Calculated properties

According to Stillinger-Weber (force field), Zn4S2SeTe in P3m1 (-2% uniaxial strain along [0001]) has an E_strain of 2.947 meV atom⁻¹ and an applied uniaxial stress (σ > 0 for tension) of -2.050 GPa.